NiPd2O4 [Cmmm] was studied in PBEsol (remark: doubtful: the cell and its end members may not have kept one structure), where its energy of mixing from Ni3O4 and Pd3O4 in the Cmmm structure equals -37.59 meV/atom.